| Crystal | Space group | Functional | Formation energy [eV/atom] |
|---|---|---|---|
| Eu$_{2}$Zn$_{4}$Si$_{3}$Ge | Amm2, #38 | DFT-HSE06 | -0.37 |